Calculations on a monoclinic MnAlO$_4$H(10-1) slab in Pm, no. 6 with r2SCAN+rVV10 (remark: may be polar) yield a surface energy of 1.8 J/m².

Calculations on PtSiO4 in I41md with DFT-HSE06 yield a net moment of 0.0 μB per atom.

Calculations on the (001) face of tetragonal Hf$_2$Si (dihafnium silicide) in I4/mcm, no. 140 with DFT-r2SCAN yield a surface energy of 2.4 J/m².

With r2SCAN+rVV10, we obtain for tetragonal BiMg$_2$ in I4/mmm, no. 139 (NM calculation) an energy of formation of -0.2 eV per atom.

Calculations on monoclinic CmSI in P2$_1$/c, no. 14 with r2SCAN+rVV10 yield a volume of 29 Å³ per atom.

With DFT-r2SCAN, we obtain for Cs4(CN)I3 in Cm a bulk modulus of 13 GPa.

With r2SCAN+rVV10, we obtain for the (012) surface of CuSe4S2Br2 in P-1 a surface energy of 0.3 J/m².

Calculations on tetragonal Mg$_2$S$_2$O$_4$ in I4$_1$/amd, no. 141 with r2SCAN+rVV10 yield a volume of 16 Å³ per atom.

Calculations on BaSb2Te4 in R-3m with HSEsol yield a net moment of 0.0 μB per atom.

Calculations on TiNi5Ge in Immm with DFT-r2SCAN yield a net moment of 0.0 μB per atom.

Calculations on trigonal VTiScN$_3$ in P3m1, no. 156 (double counting: fixed, bands: r2scan, kelvin: 600) with r2SCAN+DMFT at 600 K with a fixed double counting, paramagnetic yield a paramagnet's gap by DMFT of 0.0 eV, a paramagnet's largest lasting local moment along one axis by DMFT of 0.55 μB and a largest instantaneous local moment along one axis by DMFT of 1.85 μB.

Calculations on an orthorhombic Ga$_2$Ta$_2$Zr$_3$Si(011) slab in Cmcm, no. 63 with DFT-r2SCAN yield a surface energy of 2.3 J/m².

Calculations on tetragonal Zn$_7$Cd$_5$Ru$_{12}$Sc$_{24}$ in P4mm, no. 99 with r2SCAN+rVV10 yield a volume of 18 Å³ per atom.

With r2SCAN+DMFT at 600 K with a fixed double counting, we obtain for orthorhombic Fe$_6$W$_2$C in Pmmm, no. 47 (double counting: fixed, kelvin: 600) a magnetic ions' share of the states at the poorer edge of the gap by DMFT, taken as 0 if there is no gap or a wide band sets it of 0.00 %.

With DFT-r2SCAN, we obtain for cubic MnLiNa$_2$H$_6$ in Fm-3m, no. 225 a density of 2.04 g/cm³, an energy above competing phases of 5 meV/atom and a cohesive energy of 2.34 eV/atom.

With DFT-r2SCAN, we obtain for tetragonal SrNb$_2$O$_6$ (strontium metaniobate) in P4/mmm, no. 123 an energy of formation of -3.1 eV per atom.

With DFT-r2SCAN, we obtain for orthorhombic CrV$_2$H$_6$ in Immm, no. 71 (NM calculation) an energy of formation of -0.1 eV per atom.

Calculations on rhombohedral Ba$_6$Si$_2$OS in R-3, no. 148 with r2SCAN+rVV10 yield a shear modulus of 8 GPa and a Young's modulus of 23 GPa.

Calculations on orthorhombic Y$_3$Ge in Cmcm, no. 63 with DFT-r2SCAN yield a volume of 29 Å³ per atom.

With PBEsol+DMFT at 600 K with a fixed double counting, we obtain for ScCoIn2 in Fm-3m (double counting: fixed, bands: pbesol, kelvin: 600) a magnetic ions' share of the states at the poorer edge of the gap by DMFT, taken as 0 if there is no gap or a wide band sets it of 0.00 %.

Calculations on orthorhombic V$_2$Ba$_2$Se$_5$ in Pbam, no. 55 with DFT-r2SCAN yield a density of 5.04 g/cm³, an energy above competing phases of 70 meV/atom and a cohesive energy of 4.44 eV/atom.

Calculations on orthorhombic MnTaB$_2$ in Pnma, no. 62 with DFT-r2SCAN yield a volume of 10 Å³ per atom.

With DFT-HSE06, we obtain for Rb7TlGe7SiTe12 in P1 a theoretical band gap of 1.7 eV.

Calculations on trigonal YGeRuO$_6$ in P-31c, no. 163 with DFT-HSE06 yield a theoretical least direct gap of 2.70 eV.

With r2SCANh, we obtain for monoclinic FeMnO$_3$ in Cc, no. 9 a theoretical band gap of 1.9 eV.

With r2SCAN+U, we obtain for cubic Mo$_3$GaO$_6$ in Ia-3, no. 206 a shear modulus of 76 GPa and a Young's modulus of 201 GPa.

With DFT-r2SCAN, we obtain for half-Heusler RuZrTe an energy of formation of -0.8 eV per atom.

Calculations on orthorhombic SnSr$_3$OSe$_4$ in Cmc2$_1$, no. 36 with DFT-r2SCAN yield a density of 4.83 g/cm³, an energy above competing phases of 47 meV/atom and a cohesive energy of 4.32 eV/atom.

Calculations on tetragonal InCo$_2$Sc$_2$ in P4/mbm, no. 127 with DFT-r2SCAN yield a volume of 17 Å³ per atom.

Calculations on orthorhombic TiCuLa$_2$O$_6$ in Pca2$_1$, no. 29 with DFT-HSE06 yield an energy of formation of -2.9 eV per atom.

Calculations on cubic Fe$_2$CrNb$_3$C in Fd-3m, no. 227 (double counting: fixed, bands: pbesol, kelvin: 600) with PBEsol+DMFT at 600 K with a fixed double counting, paramagnetic yield a paramagnet's gap by DMFT of 0.0 eV, a mass enhancement by DMFT of 1.60, an electronic heat capacity coefficient γ by DMFT, per formula unit of 53.5 mJ/(mol K²), a paramagnet's largest lasting local moment along one axis by DMFT of 0.72 μB and a largest instantaneous local moment along one axis by DMFT of 2.15 μB.

Calculations on PdC in P-3 with r2SCAN+rVV10 yield a volume of 12 Å³ per atom.